DFT results

orthorhombic Hf0.5Zr0.5O2 between W(001) electrodes, O atom (bonded to 2 Hf at 2.12 to 2.26 Å and 2 Zr at 2.17 to 2.23 Å; 3.6 Å from the defect's centre; 4.1 Å into the orthorhombic Hf0.5Zr0.5O2 from the electrode's outer plane that the polarization points towards) at interstitial H (1.4 Å outside the electrode's outer plane that the polarization points towards) in a stack | r²SCAN ΔSCF (remark: atoms' shifts narrowly missed their lab check; one small model of the interface; the oxide's binding energies are probably too high) | core-level O 1s binding energy (from the Fermi level, calibrated to one measured line): 531.32 eV
bare w-ZnO(10-10), surface O atom (bonded to 4 Zn; 0.1 Å below the adsorbate-free surface's top heavy atom) beside the adsorbed product of the step WF6 → WF5* + F*, surface coverage 0.75 nm⁻² | r²SCAN ΔSCF on r²SCAN+rVV10 geometries (remark: its lab check passed, but had no case like this; the product may have lower forms) | core-level O 1s binding energy (from the vacuum level of the adsorbate-free surface, calibrated to one measured line): 535.12 eV | core-level O 1s binding-energy shift (relative to the substrate's own line): -0.35 eV | initial-state part of the O 1s shift (relative to the substrate's own line): -0.49 eV | final-state (screening) part of the O 1s shift (relative to the substrate's own line): 0.14 eV
ZrO₂(001) (monoclinic, hydroxylated, bridging OH at 7.5 nm⁻²), surface O atom (bonded to 2 Zr, and to Hf of the adsorbate; 0.7 Å below the adsorbate-free surface's top heavy atom) beside the adsorbed product of the step O-Hf(NEtMe)3* + H2O → O-Hf(NEtMe)2(OH)* + HNEtMe (earlier: Hf(NEtMe)4 binds at O-H and loses NEtMe as HNEtMe), surface coverage 0.93 nm⁻² | PBEsol ΔSCF on r²SCAN+rVV10 geometries (remark: its lab check passed, but had no case like this; the product may have lower forms) | core-level O 1s binding energy (from the vacuum level of the adsorbate-free surface, calibrated to one measured line): 534.70 eV | core-level O 1s binding-energy shift (relative to the substrate's own line): -0.43 eV
(0001)-oriented hexagonal La₂O₃ with a hydroxylated surface carrying 10.0 OH sites per nm², surface O atom (bonded to 3 La, and to Hf of the adsorbate; 0.7 Å below the adsorbate-free surface's top heavy atom) beside intact adsorbed HfCl4, surface coverage 0.83 nm⁻² | HSE06 ΔSCF on r²SCAN+rVV10 geometries (remark: its lab check passed, but had no case like this; one of several forms of this termination; the surface is metastable, as it has a lower form; a bond of the surface opens; a little less sure, as it converged slowly) | core-level O 1s binding energy (from the vacuum level of the adsorbate-free surface, calibrated to one measured line): 533.09 eV
amorphous SiO₂ with 4.1 OH groups/nm², O atom (bonded to C and Hf; one of 4 alike) of intact adsorbed Hf(OEt)4, surface coverage 0.34 nm⁻² | PBEsol ΔSCF on r²SCAN+rVV10 geometries (remark: its lab check passed, but had no case like this; one small patch, and a learned potential made the glass; the surface is metastable, as it has a lower form; at best metastable, as a reacted form is lower) | core-level O 1s binding energy (from the vacuum level of the adsorbate-free surface, calibrated to one measured line): 536.85 eV | core-level O 1s binding-energy shift (relative to the substrate's own line): -1.31 eV
TiN(001)/a-ZrO₂/TiN(001) stack with 5.2 extra O atoms per nm², O atom (bonded to 1 Ti at 1.87 Å and 2 Zr at 2.12 to 2.22 Å; 2.8 Å from the defect's centre; 1.9 Å into the amorphous ZrO2 from the electrode's outer plane) at F on O's site (1.9 Å into the amorphous ZrO2 from the electrode's outer plane) in a stack | LAK ΔSCF on r²SCAN geometries (remark: atoms' shifts narrowly missed their lab check; one small model of the interface; the oxide's binding energies are probably too high) | core-level O 1s binding energy (from the Fermi level, calibrated to one measured line): 530.03 eV
clean TiN(100), O atom (in CO; bonded to C) of the adsorbed product of the step CCTBA → CO* + C11H10Co2O5* (CCTBA dissociates at its Co-C bond), surface coverage 0.86 nm⁻² | RPBE ΔSCF on r²SCAN+rVV10 geometries (remark: its lab check passed, but had no case like this; the product may have lower forms) | core-level O 1s binding energy (from the Fermi level, calibrated to one measured line): 533.12 eV
adsorbate-free Cu (111) facet, O atom (bonded to C and Hf; one of 2 alike) of intact adsorbed Hf(OtBu)4, surface coverage 0.67 nm⁻² | r²SCAN ΔSCF on r²SCAN+rVV10 geometries (remark: its lab check passed, but had no case like this) | core-level O 1s binding energy (from the Fermi level, calibrated to one measured line): 530.99 eV
hydroxyl-covered monoclinic HfO₂(-111) with OH densities of 2.3 nm⁻² (terminal) and 2.3 nm⁻² (bridging), surface O atom (bonded to 2 H and Hf; 0.2 Å above the adsorbate-free surface's top heavy atom) beside intact adsorbed TiI4, surface coverage 0.76 nm⁻² | PBEsol ΔSCF on r²SCAN+rVV10 geometries (remark: its lab check passed, but had no case like this; a bond of the surface opens) | core-level O 1s binding energy (from the vacuum level of the adsorbate-free surface, calibrated to one measured line): 539.05 eV | core-level O 1s binding-energy shift (relative to the substrate's own line): 3.70 eV
Ge(100)-(2×1) with one OH and one H coadsorbed on each dimer in a non-alternating arrangement along the row, surface O atom (bonded to Ge, and to Ta of the adsorbate; level with the adsorbate-free surface's top heavy atom) beside the adsorbed product of the step O-H* + Ta(NMe2)5 → O-Ta(NMe2)4* + HNMe2, surface coverage 0.78 nm⁻² | PBEsol ΔSCF on r²SCAN+rVV10 geometries (remark: its lab check passed, but had no case like this; the product may have lower forms) | core-level O 1s binding energy (from the vacuum level of the adsorbate-free surface, calibrated to one measured line): 534.49 eV
Si0.5Ge0.5(100), with OH on each dimer's Si and H on its Ge, on alternate sides of the row, surface O atom (bonded to Si; accepting an H bond from N; 0.1 Å above the adsorbate-free surface's top heavy atom) beside reacted Sn(NMe2)4 (turned into C8H26N4Sn (with H2 from the slab, on Ge)), coverage 0.82 per nm² | HSE06 ΔSCF on r²SCAN+rVV10 geometries (remark: its lab check passed, but had no case like this; one random arrangement of the alloy; other products may be lower) | core-level O 1s binding energy (from the vacuum level of the adsorbate-free surface, calibrated to one measured line): 533.05 eV
Ir(111) with one fcc-bound O atom per four top-layer Ir atoms (2×2 periodicity), surface O atom (bonded to Ir, and to Mo of the adsorbate; 0.9 Å above the adsorbate-free surface's top heavy atom) beside reacted MoCl5 (split into Cl4Mo (on Ir and O) and Cl (on Ir)), surface coverage 0.98 nm⁻² | PBEsol ΔSCF on r²SCAN+rVV10 geometries (remark: its lab check passed, but had no case like this; other products may be lower) | core-level O 1s binding energy (from the Fermi level, calibrated to one measured line): 530.49 eV
bare CoSi2(111), ending in a Si-Co-Si trilayer, O atom (bonded to Mo, and to Si of the surface) of intact adsorbed MoOCl4, coverage 0.91 per nm² | PBEsol ΔSCF on r²SCAN+rVV10 geometries (remark: its lab check passed, but had no case like this; partly dissociated, with a bond stretched by over 18%; at best metastable, as a reacted form is lower) | core-level O 1s binding energy (from the Fermi level, calibrated to one measured line): 530.20 eV
bare α-Al2O3(0001), surface O atom (bonded to 3 Al, and to W of the adsorbate; 0.2 Å below the adsorbate-free surface's top heavy atom; one of 2 alike) beside the adsorbed product of the step WF5* → WF4* + F* (earlier: WF6 dissociates at its bond to F), coverage 0.73 per nm² | HSE06 ΔSCF on r²SCAN+rVV10 geometries (remark: its lab check passed, but had no case like this; the product may have lower forms) | core-level O 1s binding energy (from the vacuum level of the adsorbate-free surface, calibrated to one measured line): 537.08 eV | core-level O 1s binding-energy shift (relative to the substrate's own line): 1.84 eV
clean (010) surface of β-Ga₂O₃, O atom (in C4H10AlO; bonded to C and Al, and to Ga of the surface) of reacted AlMe2(OiPr) (split into C4H10AlO (on Ga and O) and CH3 (on Ga)), surface coverage 0.73 nm⁻² | HSE06 ΔSCF on r²SCAN+rVV10 geometries (remark: its lab check passed, but had no case like this; the surface is metastable, as it has a lower form; other products may be lower) | core-level O 1s binding energy (from the vacuum level of the adsorbate-free surface, calibrated to one measured line): 537.31 eV | core-level O 1s binding-energy shift (relative to the substrate's own line): 1.02 eV
clean c-TaN(100) with a distorted structure, O atom (bonded to C, and to Ta of the surface) of intact adsorbed EtCOOH, surface coverage 0.65 nm⁻² | RPBE ΔSCF on r²SCAN+rVV10 geometries (remark: its lab check passed, but had no case like this; the thin slab distorts; the surface is metastable, as it has a lower form; the slab is probably too thin, so it may be 0.4 eV off; at best metastable, as a reacted form is lower) | core-level O 1s binding energy (from the Fermi level, calibrated to one measured line): 531.77 eV